- (100)-oriented ordered W0.5Mo0.5Si2 surface [C2/m], 3.9 Å thick film: DFT-PBEsol density of states within about 0.2 eV of the Fermi level 1.128 states/eV per atom
- In1 Pb1, (010)-cut slab, slab thickness ca. 10 Å, Miller indices {110} in the underlying cubic lattice, Tl substitution at the outermost In positions: DFT-PBEsol density of states within about 0.2 eV of the Fermi level 0.508 states/eV per atom